formula  space group  system  theory  calculated electronic band gap [eV]
P2-NaCoO2  P63/mmc  +4.5% shear strain between [1-100] and [0001]  B3PW91  4.04